DFT results

compound; symmetry; theory; mean density of states in a window of roughly ±0.4 eV centred on EF [states/eV per atom]
trigonal N₂TiW; P3̄m1, no. 164; PBEsol; 0.281